GGA-PBEsol run on wz-GaN with a cation-site In concentration of 16.7%, (0001) layer biaxially strained by -2%, one Ga₄₀In₈N₄₈ quasirandom cell, no configurational averaging (remark: the same calculation in r2SCAN+rVV10 missed its lab check) finished: optical dielectric constant normal to the c-axis = 6.10, ε∞ (E ∥ c) = 6.48
r²SCAN+rVV10 run on wurtzite Ga0.75Sc0.25N with Gd on 12.5% of the cation sites, stress-free, one quasi-random Ga30Sc12Gd6N48 cell (remark: this method missed its lab check) finished: optical dielectric constant normal to the c-axis = 5.98, ε∞ (E ∥ c) = 6.15
r²SCAN+rVV10 run on wurtzite ZnO with Li on 8.33% of the cation sites and Sc on 8.33% of the cation sites, stress-free, one quasi-random Zn40Li4Sc4O48 cell (remark: this method missed its lab check) finished: optical dielectric constant normal to the c-axis = 4.10, ε∞ (E ∥ c) = 4.15
r²SCAN+rVV10 run on wz-AlN with a cation-site Lu concentration of 16.7%, (0001) layer biaxially strained by +3%, one Al₄₀Lu₈N₄₈ quasirandom cell, no configurational averaging (remark: this method missed its lab check) finished: optical dielectric constant normal to the c-axis = 4.69, ε∞ (E ∥ c) = 4.87
r²SCAN run on wz-ZnO with a cation-site Mg concentration of 50%, (0001) layer biaxially strained by +1%, one Zn₂₄Mg₂₄O₄₈ quasirandom cell, no configurational averaging (remark: the same calculation in r2SCAN+rVV10 missed its lab check) finished: optical dielectric constant normal to the c-axis = 3.39, ε∞ (E ∥ c) = 3.45
r²SCAN run on wurtzite Al0.75Sc0.25N with Si on 6.25% of the cation sites and compensating vacancies on 2.08% of the cation sites, (0001) film at 0% biaxial strain, one quasi-random Al32Sc12Si3N48 cell (remark: the same calculation in r2SCAN+rVV10 missed its lab check) finished: optical dielectric constant normal to the c-axis = 4.78, ε∞ (E ∥ c) = 5.00
r²SCAN run on wurtzite GaN with Ti on 12.5% of the cation sites and compensating vacancies on 4.17% of the cation sites, stress-free, one quasi-random Ga40Ti6N48 cell (remark: the same calculation in r2SCAN+rVV10 missed its lab check) finished: optical dielectric constant normal to the c-axis = 5.65, ε∞ (E ∥ c) = 5.80
LDA run on wz-Al₀.₆₇Sc₀.₃₃N with a cation-site Ga concentration of 16.7%, (0001) layer biaxially strained by +3%, one Al₂₄Sc₁₆Ga₈N₄₈ quasirandom cell, no configurational averaging (remark: the same calculation in r2SCAN+rVV10 missed its lab check) finished: optical dielectric constant normal to the c-axis = 5.66, ε∞ (E ∥ c) = 6.04
r²SCAN+rVV10 run on wurtzite Al₀.₇₅Sc₀.₂₅N co-doped with Be on 8.33% of cation sites and O on 8.33% of anion sites, cell and ions relaxed to zero stress, single Al₃₂Sc₁₂Be₄N₄₄O₄ SQS cell (remark: this method missed its lab check) finished: optical dielectric constant normal to the c-axis = 4.64, ε∞ (E ∥ c) = 4.88
GGA-PBEsol run on wurtzite polymorph of Al₀.₇₅Sc₀.₂₅N with As substituting for 2.08 of every 100 anions, cell and ions relaxed to zero stress, single Al₃₆Sc₁₂N₄₇As SQS cell (remark: the same calculation in r2SCAN+rVV10 missed its lab check) finished: optical dielectric constant normal to the c-axis = 5.35, ε∞ (E ∥ c) = 5.71
HSE run on wurtzite-structure GaN containing 8.33 at.% zinc and 8.33 at.% hafnium relative to total cations, cell and ions relaxed to zero stress, single Ga₄₀Zn₄Hf₄N₄₈ SQS cell (remark: the same calculation in r2SCAN+rVV10 missed its lab check) finished: optical dielectric constant normal to the c-axis = 5.29, ε∞ (E ∥ c) = 5.48
r²SCAN run on wurtzite GaN with Zn on 4.17% of the cation sites and O on 4.17% of the anion sites, stress-free, one quasi-random Ga46Zn2N46O2 cell (remark: the same calculation in r2SCAN+rVV10 missed its lab check) finished: optical dielectric constant normal to the c-axis = 5.34, ε∞ (E ∥ c) = 5.51